DFT results

monoclinic AlGaBN3 in Cc, neutral boron vacancy (V_B), 36-site supercell, all Δμ = 0 relative to the elemental phases by HSE06 (remark: doubtful: the cell, or its vacuum, may be too small for this result) → formation enthalpy 7.94 eV
orthorhombic ScGe3 in Cmcm, neutral scandium vacancy (V_Sc), Ge-rich limit, 32-atom supercell by LDA (remark: doubtful: it includes the strain energy of another functional's geometry) → formation enthalpy 2.02 eV
tetragonal Sn3Pt12Ti in P4/mmm, neutral platinum vacancy (V_Pt) (site 4 of 5), 32-site supercell, all Δμ = 0 relative to the elemental phases by PBEsol → formation enthalpy 1.43 eV
TaCo6Al in P-6m2, neutral Ta-on-Co antisite (site 1 of 2), 24-atom cell, from the pure elements by HSE06 (remark: doubtful: it includes the strain energy of another functional's geometry) → formation enthalpy 1.37 eV
tetragonal AlAu3Pd4 in I4/mmm, neutral gold vacancy (V_Au) (next to 4 Al and 8 Pd), 32-site supercell, all Δμ = 0 relative to the elemental phases by HSE06 (remark: doubtful: it includes the strain energy of another functional's geometry) → formation enthalpy 0.92 eV
cubic PdRhV6 in Pm-3, neutral carbon in an interstitial position (C_i), 32-site supercell, all Δμ = 0 relative to the elemental phases by PBEsol (remark: doubtful: two programs disagree under PBEsol) → formation enthalpy 1.19 eV
orthorhombic Ni4Zr3Si4 in Immm, neutral silicon interstitial (Si_i), 33-site supercell, all Δμ = 0 relative to the elemental phases by LDA (remark: doubtful: it includes the strain energy of another functional's geometry) → formation enthalpy 1.35 eV
monoclinic Al3In5Sb8 in Cm, neutral antimony vacancy (V_Sb) (site 5 of 8), 48-site supercell, all Δμ = 0 relative to the elemental phases by r2SCAN (remark: doubtful) → formation enthalpy 2.63 eV
Ca4MgTe5 in R-3m, neutral Te vacancy (site 1 of 3), 30-atom cell, from the pure elements by PBEsol → formation enthalpy 3.95 eV
tetragonal GaZn2AgO4 in I-42m, neutral zinc vacancy (V_Zn), 32-site supercell, all Δμ = 0 relative to the elemental phases by SevenNet-0+D3(BJ) (machine-learned potential) → formation enthalpy 3.81 eV
tetragonal AlZrSc2C in P4/mmm, neutral zirconium vacancy (V_Zr), 30-site supercell, all Δμ = 0 relative to the elemental phases by PBEsol → formation enthalpy 3.73 eV
tetragonal Rh5Ta4Mg in P4/mmm, neutral rhodium antisite on the magnesium site (Rh_Mg), 40-site supercell, all Δμ = 0 relative to the elemental phases by r2SCAN → formation enthalpy 1.59 eV
tetragonal SnCu2AgSe4 in I-42m, neutral selenium vacancy (V_Se), 32-site supercell, all Δμ = 0 relative to the elemental phases by PET-OMAD-S (machine-learned potential) → formation enthalpy 1.44 eV
Sc6NbO12 in R-3, neutral O vacancy (3-fold site), 38-atom cell, from the pure elements by TM (remark: doubtful: it includes the strain energy of another functional's geometry) → formation enthalpy -0.49 eV
V2Mn4GeSi in P4/mmm, neutral V-on-Ge antisite, 32-atom cell, from the pure elements by MACE-MPA-0 (machine-learned potential) → formation enthalpy -0.08 eV
tetragonal CuAg4 in I4/mmm, neutral silver antisite on the copper site (Ag_Cu), Cu-rich limit, 25-atom supercell by rev-vdW-DF2 (remark: doubtful: it includes the strain energy of another functional's geometry) → formation enthalpy -0.06 eV
trigonal CaMg2PBi in P3m1, neutral bismuth vacancy (V_Bi), 45-site supercell, all Δμ = 0 relative to the elemental phases by r2SCAN+SOC (remark: doubtful: it includes the strain energy of another functional's geometry) → formation enthalpy 2.64 eV
monoclinic SnGaMgN3 in Cc, neutral gallium antisite on the magnesium site (Ga_Mg), 36-site supercell, all Δμ = 0 relative to the elemental phases by r2SCAN → formation enthalpy 2.00 eV
rhombohedral In3Sc2N5 in R3m, neutral scandium vacancy (V_Sc) (site 2 of 2), 30-site supercell, all Δμ = 0 relative to the elemental phases by PBEsol → formation enthalpy 10.11 eV
monoclinic AgNiLa2 in P21/m, neutral lanthanum interstitial (La_i), 32-site supercell, all Δμ = 0 relative to the elemental phases by PBEsol → formation enthalpy 1.28 eV
LaGe5 in Immm, neutral O interstitial, 24-atom cell, Ge-rich by PBEsol → formation enthalpy -2.06 eV
monoclinic Ti3SiO8 in Cm, neutral oxygen vacancy (V_O) (site 5 of 8), 36-site supercell, all Δμ = 0 relative to the elemental phases by r2SCAN+D3(BJ) (remark: doubtful: it includes the strain energy of another functional's geometry) → formation enthalpy 5.60 eV
tetragonal GaIn2N3 in P-4m2, neutral nitrogen vacancy (V_N) (site 1 of 3), 48-site supercell, all Δμ = 0 relative to the elemental phases by N12 (remark: doubtful: it includes the strain energy of another functional's geometry) → formation enthalpy 1.73 eV
monoclinic HfZnLaAs3 in P21/m, neutral arsenic vacancy (V_As) (next to 2 Hf, 3 La and 1 Zn), 24-site supercell, all Δμ = 0 relative to the elemental phases by r2SCAN+rVV10 → formation enthalpy 2.67 eV